First-principles data

1. in-plane diffusion of Ga in the Σ = 7 (321)[-111] symmetric tilt grain boundary of Al (fcc): r2SCAN (remark: this method missed its lab check) E_seg relative to the most stable bulk Al site (negative = bound) -0.29 eV